Computed values

amorphous SiCaBZrON (32.8 at.% Si, 3.8 at.% Ca, 3.4 at.% B, 2.6 at.% Zr, 13.2 at.% O and 44.2 at.% N) was studied in r²SCAN+rVV10 (remark: a learned potential made the glass), where its volumetric mass density equals 3.077 g cm⁻³, its Young's modulus E equals 185 GPa, its average coordination number of the cations equals 4.27, its bond length (mean) equals 1.853 Å and its formation energy per atom equals -1.53 eV per atom. amorphous Sb25S75 was studied in a learned potential, where its volumetric mass density equals 3.398 g cm⁻³ and its atomic number density equals 37.56 atoms/nm³. amorphous 80Ta2O5–20La2O3 (mol%) was studied in r²SCAN+rVV10 (remark: a learned potential made the glass), where its volumetric mass density equals 7.502 g cm⁻³, its Young's modulus E equals 90.3 GPa, its average coordination number of the cations equals 6.11, its bond length (mean) equals 2.105 Å and its formation energy per atom equals -3.19 eV per atom. amorphous Hf39Al25Ta23Zr13 oxide was studied in r²SCAN+rVV10 (remark: a learned potential made the glass), where its volumetric mass density equals 7.431 g cm⁻³, its Young's modulus E equals 134 GPa, its average coordination number of the cations equals 5.88, its bond length (mean) equals 2.021 Å and its formation energy per atom equals -3.43 eV per atom. amorphous Si0.64Al0.31B0.05O0.593N0.818 was studied in r²SCAN+rVV10 (remark: a learned potential made the glass), where its volumetric mass density equals 2.869 g cm⁻³, its Young's modulus E equals 178 GPa, its average coordination number of the cations equals 4.02, its bond length (mean) equals 1.744 Å and its formation energy per atom equals -1.84 eV per atom. amorphous Co66B28C6 was studied in r²SCAN (remark: a learned potential made the glass), where its volumetric mass density equals 7.912 g cm⁻³, its CN_avg equals 11.5, its bond length (mean) equals 2.324 Å and its formation energy per atom equals 0.0484 eV per atom. amorphous Fe62Ni21P10B7 was studied in r²SCAN (remark: a learned potential made the glass), where its volumetric mass density equals 7.501 g cm⁻³, its CN_avg equals 12.1, its bond length (mean) equals 2.505 Å and its formation energy per atom equals -0.0511 eV per atom. Within r²SCAN+rVV10, amorphous Ge28Sb27Te39Se6 (remark: a learned potential made the glass) is found to have a volumetric mass density of 5.656 g cm⁻³, a Young's modulus E of 26.9 GPa, a CN_avg of 2.94, a bond length (mean) of 2.750 Å and a formation energy per atom of 0.0433 eV per atom. amorphous Co65B25Si10 was studied in r²SCAN (remark: a learned potential made the glass), where its volumetric mass density equals 7.699 g cm⁻³, its CN_avg equals 11.9, its bond length (mean) equals 2.363 Å and its formation energy per atom equals -0.0758 eV per atom. Within r²SCAN+rVV10, amorphous 93TiO2–7La2O3 (mol%) (remark: a learned potential made the glass) is found to have a volumetric mass density of 4.256 g cm⁻³, a Young's modulus E of 109 GPa, an average coordination number of the cations of 5.90, a bond length (mean) of 2.039 Å and a formation energy per atom of -3.38 eV per atom. amorphous 30.7Al2O3–31.4SiO2–27.5HfO2–10.5ZrO2 (mol%) was studied in r²SCAN+rVV10 (remark: a learned potential made the glass), where its volumetric mass density equals 4.612 g cm⁻³, its Young's modulus E equals 127 GPa, its average coordination number of the cations equals 4.90, its bond length (mean) equals 1.882 Å and its formation energy per atom equals -3.28 eV per atom. Within a learned potential, amorphous Si0.59Ta0.3La0.11O1.55N0.364 is found to have a volumetric mass density of 4.503 g cm⁻³, an atomic number density of 68.08 atoms/nm³ and an average coordination number of the cations of 4.686. amorphous 44SiO2–19B2O3–36.9ZnO (mol%) was studied in r²SCAN+rVV10 (remark: a learned potential made the glass), where its volumetric mass density equals 2.938 g cm⁻³, its Young's modulus E equals 51.8 GPa, its average coordination number of the cations equals 3.74, its bond length (mean) equals 1.681 Å and its formation energy per atom equals -2.46 eV per atom. Within r²SCAN+rVV10, amorphous As40Ge13Se39Te8 (remark: a learned potential made the glass) is found to have a volumetric mass density of 4.647 g cm⁻³, a Young's modulus E of 18.9 GPa, a CN_avg of 2.66, a bond length (mean) of 2.460 Å and a formation energy per atom of -0.0378 eV per atom. Within r²SCAN+rVV10, amorphous 86.5HfO2–9.4SrO–4.2La2O3 (mol%) (remark: a learned potential made the glass) is found to have a volumetric mass density of 8.585 g cm⁻³, a Young's modulus E of 126 GPa, an average coordination number of the cations of 6.37, a bond length (mean) of 2.187 Å and a formation energy per atom of -3.72 eV per atom. Within r²SCAN+rVV10, amorphous 37.9La2O3–62.1HfO2 (mol%) (remark: a learned potential made the glass) is found to have a volumetric mass density of 7.566 g cm⁻³, a Young's modulus E of 100 GPa, an average coordination number of the cations of 6.56, a bond length (mean) of 2.329 Å and a formation energy per atom of -3.75 eV per atom. Within r²SCAN, amorphous Mo51Y20Zr17Al12 (remark: a learned potential made the glass) is found to have a volumetric mass density of 7.041 g cm⁻³, a CN_avg of 12.4, a bond length (mean) of 3.063 Å and a formation energy per atom of 0.137 eV per atom. Within r²SCAN, amorphous Co77B12P11 (remark: a learned potential made the glass) is found to have a volumetric mass density of 8.145 g cm⁻³, a CN_avg of 11.9, a bond length (mean) of 2.426 Å and a formation energy per atom of -0.0438 eV per atom. Within r²SCAN+rVV10, amorphous Ga50In20Zn18Sn12 oxide (remark: a learned potential made the glass) is found to have a volumetric mass density of 5.842 g cm⁻³, a Young's modulus E of 114 GPa, an average coordination number of the cations of 4.85, a bond length (mean) of 1.991 Å and a formation energy per atom of -1.86 eV per atom. Within r²SCAN+rVV10, amorphous Sb29Ge22Se49 (remark: a learned potential made the glass) is found to have a volumetric mass density of 5.097 g cm⁻³, a Young's modulus E of 23.4 GPa, a CN_avg of 2.77, a bond length (mean) of 2.580 Å and a formation energy per atom of -0.118 eV per atom. amorphous Co63Nb20P17 was studied in r²SCAN (remark: a learned potential made the glass), where its volumetric mass density equals 8.303 g cm⁻³, its CN_avg equals 12.0, its bond length (mean) equals 2.581 Å and its formation energy per atom equals -0.193 eV per atom. Within r²SCAN+rVV10, amorphous 48.6Al2O3–34.9La2O3–16.5ZrO2 (mol%) (remark: a learned potential made the glass) is found to have a volumetric mass density of 4.787 g cm⁻³, a Young's modulus E of 102 GPa, an average coordination number of the cations of 5.47, a bond length (mean) of 2.164 Å and a formation energy per atom of -3.49 eV per atom. amorphous Hf31Al30Ti21Y18 oxide was studied in r²SCAN+rVV10 (remark: a learned potential made the glass), where its volumetric mass density equals 5.974 g cm⁻³, its Young's modulus E equals 141 GPa, its average coordination number of the cations equals 5.73, its bond length (mean) equals 2.044 Å and its formation energy per atom equals -3.52 eV per atom. Within r²SCAN+rVV10, amorphous In55Sn27Ga10Zn8 oxide (remark: a learned potential made the glass) is found to have a volumetric mass density of 6.533 g cm⁻³, a Young's modulus E of 112 GPa, an average coordination number of the cations of 5.48, a bond length (mean) of 2.099 Å and a formation energy per atom of -1.78 eV per atom.